Calculated properties

With r2SCAN, we obtain for a neutral missing Sr atom (v_Sr) in Sr2Au3Ga6 in P31m (supercell of 33 atoms) a mean radial displacement of the defect's first coordination shell (positive outward) of -0.069 angstrom and a largest host-atom relaxation distance of 0.335 angstrom. With r2SCAN, we obtain for a neutral Al-on-Y antisite (Al_Y) in YScInAl in F-43m (supercell of 32 atoms) a mean radial displacement of the defect's first coordination shell (positive outward) of -0.192 angstrom and a largest host-atom relaxation distance of 0.200 angstrom. With r2SCAN, we obtain for a neutral Al-on-As antisite in In4AlP3As2 in Imm2 (30-atom cell) a mean radial displacement of the defect's first coordination shell (positive outward) of 0.037 angstrom and a largest host-atom relaxation distance of 0.196 angstrom. With r2SCAN, we obtain for a neutral Cu-on-Si antisite (site 3 of 3) in Ca2Cu4Si3P in P4mm (40-atom cell) a mean radial displacement of the defect's first coordination shell (positive outward) of 0.062 angstrom and a largest host-atom relaxation distance of 0.074 angstrom. Calculations on a neutral missing O atom (v_O) (site 1 of 8) in ordered Zr0.5Ti0.5GeO4 in Cm (supercell of 36 atoms) with PBEsol yield a mean radial displacement of the defect's first coordination shell (positive outward) of -0.095 angstrom and a largest host-atom relaxation distance of 0.227 angstrom. With r2SCAN, we obtain for a neutral Ni vacancy in MoPtNi2 in I4/mmm (32-atom cell) a mean radial displacement of the defect's first coordination shell (positive outward) of -0.025 angstrom and a largest host-atom relaxation distance of 0.070 angstrom. Calculations on a neutral Sn-on-Hf antisite (Sn_Hf) (site 3 of 3) in Hf3SnSSe7 in P3m1 (supercell of 36 atoms) with r²SCAN+D3(BJ) yield a mean radial displacement of the defect's first coordination shell (positive outward) of 0.037 angstrom and a largest host-atom relaxation distance of 0.039 angstrom. With r²SCAN+rVV10, we obtain for a neutral Ge-on-Te antisite (Ge_Te) (site 8 of 8) in Ge2Bi3SbTe8 in P1 (supercell of 28 atoms) a mean radial displacement of the defect's first coordination shell (positive outward) of -0.177 angstrom and a largest host-atom relaxation distance of 0.469 angstrom. Calculations on a neutral missing O atom (v_O) (site 6 of 6) in CdZn5O6 in Cm (supercell of 24 atoms) with r2SCAN yield a mean radial displacement of the defect's first coordination shell (positive outward) of -0.113 angstrom and a largest host-atom relaxation distance of 0.239 angstrom. Calculations on a neutral missing N atom (v_N) (site 3 of 5) in Ga5AlN5P in Cm (supercell of 36 atoms) with r2SCAN yield a mean radial displacement of the defect's first coordination shell (positive outward) of -0.044 angstrom and a largest host-atom relaxation distance of 0.328 angstrom. With r2SCAN, we obtain for a neutral Pt-on-Sn antisite (Pt_Sn) in La2Pt3Sn in P63/mmc (supercell of 36 atoms) a mean radial displacement of the defect's first coordination shell (positive outward) of -0.018 angstrom and a largest host-atom relaxation distance of 0.144 angstrom. With r2SCAN, we obtain for a neutral missing Pt atom (v_Pt) in Sc3Pt2Zn9 in C2/m (supercell of 28 atoms) a mean radial displacement of the defect's first coordination shell (positive outward) of -0.016 angstrom and a largest host-atom relaxation distance of 0.308 angstrom. With r2SCAN, we obtain for a neutral Ge vacancy (site 3 of 3) in La2MnAu3Ge4 in P-4m2 (30-atom cell) a mean radial displacement of the defect's first coordination shell (positive outward) of -0.448 angstrom and a largest host-atom relaxation distance of 2.220 angstrom. With r2SCAN, we obtain for a neutral Te vacancy (site 3 of 3) in Cu2GeTe3 in Cc (36-atom cell) a mean radial displacement of the defect's first coordination shell (positive outward) of 0.299 angstrom and a largest host-atom relaxation distance of 0.560 angstrom. Calculations on a neutral Zr-on-Zn antisite (Zr_Zn) in Zr5Zn2Sn in Fmmm (supercell of 32 atoms) with PBEsol yield a mean radial displacement of the defect's first coordination shell (positive outward) of 0.077 angstrom and a largest host-atom relaxation distance of 0.255 angstrom. With HSE06, we obtain for a neutral Se-on-S antisite in Cd2SSe in I-42d (40-atom cell) a mean radial displacement of the defect's first coordination shell (positive outward) of 0.087 angstrom and a largest host-atom relaxation distance of 0.087 angstrom. Calculations on a neutral missing P atom (v_P) (site 4 of 6) in InGa4BP6 in P1 (supercell of 24 atoms) with r2SCAN (remark: doubtful: the result may have an error that comes from the set-up or the analysis) yield a mean radial displacement of the defect's first coordination shell (positive outward) of 0.452 angstrom. Calculations on a neutral missing Al atom (v_Al) in NbPd5Al in P4/mmm (supercell of 28 atoms) with r2SCAN yield a mean radial displacement of the defect's first coordination shell (positive outward) of -0.034 angstrom and a largest host-atom relaxation distance of 0.039 angstrom. With r2SCAN, we obtain for a neutral missing O atom (v_O) in tetragonal PdO (supercell of 32 atoms) a mean radial displacement of the defect's first coordination shell (positive outward) of -0.170 angstrom and a largest host-atom relaxation distance of 0.177 angstrom. Calculations on a neutral Mn-on-Pd antisite (Mn_Pd) (site 3 of 5) in MnPd14Ga in P4/mmm (supercell of 32 atoms) with r2SCAN yield a mean radial displacement of the defect's first coordination shell (positive outward) of -0.017 angstrom and a largest host-atom relaxation distance of 0.030 angstrom. Calculations on a neutral missing Ag atom (v_Ag) (site 4 of 4) in Ag4Al7 in P1 (supercell of 33 atoms) with r2SCAN yield a mean radial displacement of the defect's first coordination shell (positive outward) of -0.055 angstrom and a largest host-atom relaxation distance of 0.177 angstrom. Calculations on a neutral missing Na atom (v_Na) in NaICl2 in R-3m (supercell of 28 atoms) with r2SCAN yield a mean radial displacement of the defect's first coordination shell (positive outward) of 0.053 angstrom and a largest host-atom relaxation distance of 0.060 angstrom. With r2SCAN, we obtain for a neutral Zr-on-Ni antisite (Zr_Ni) (site 2 of 4) in ZrNi8Zn3 in P3m1 (supercell of 36 atoms) a mean radial displacement of the defect's first coordination shell (positive outward) of 0.079 angstrom and a largest host-atom relaxation distance of 0.154 angstrom. Calculations on a neutral Pt-on-W antisite (next to 4 Pt, 4 Ru and 4 W) in W3Ru3Pt2 in Pmmm (32-atom cell) with r2SCAN yield a mean radial displacement of the defect's first coordination shell (positive outward) of 0.014 angstrom and a largest host-atom relaxation distance of 0.036 angstrom. With r2SCAN, we obtain for a neutral missing Hf atom (v_Hf) in ScHfPd6 in P63/mmc (supercell of 32 atoms) a mean radial displacement of the defect's first coordination shell (positive outward) of -0.024 angstrom and a largest host-atom relaxation distance of 0.125 angstrom. With r2SCAN, we obtain for a neutral missing Sn atom (v_Sn) in SrAu4Sn in F-43m (supercell of 24 atoms) a mean radial displacement of the defect's first coordination shell (positive outward) of -0.019 angstrom and a largest host-atom relaxation distance of 0.135 angstrom. Calculations on a neutral Ir vacancy (next to 8 Al, 3 Cu and 3 Ir) in IrNi2CuAl4 in Pmm2 (32-atom cell) with r2SCAN yield a mean radial displacement of the defect's first coordination shell (positive outward) of -0.037 angstrom and a largest host-atom relaxation distance of 0.097 angstrom. With r2SCAN, we obtain for a neutral Pt-on-Pd antisite (Pt_Pd) in MgTiPtPd in F-43m (supercell of 32 atoms) a mean radial displacement of the defect's first coordination shell (positive outward) of -0.004 angstrom and a largest host-atom relaxation distance of 0.017 angstrom. With r2SCAN, we obtain for a neutral missing Ni atom (v_Ni) in Sr4NiO6 in R-3c (supercell of 44 atoms) a mean radial displacement of the defect's first coordination shell (positive outward) of 0.316 angstrom and a largest host-atom relaxation distance of 0.318 angstrom. With r2SCAN, we obtain for a neutral Cs vacancy in CsNa2SbSe4 in I-42m (32-atom cell) a mean radial displacement of the defect's first coordination shell (positive outward) of -0.007 angstrom and a largest host-atom relaxation distance of 0.130 angstrom. Calculations on a neutral Mn-on-Co antisite (Mn_Co) in MnCo3Se4 in P-43m (supercell of 32 atoms) with r2SCAN yield a mean radial displacement of the defect's first coordination shell (positive outward) of 0.095 angstrom and a largest host-atom relaxation distance of 0.133 angstrom. With r2SCAN, we obtain for a neutral In vacancy (site 2 of 3) in In3Ga2Al2Sb7 in Cm (42-atom cell) a mean radial displacement of the defect's first coordination shell (positive outward) of -0.398 angstrom and a largest host-atom relaxation distance of 0.473 angstrom.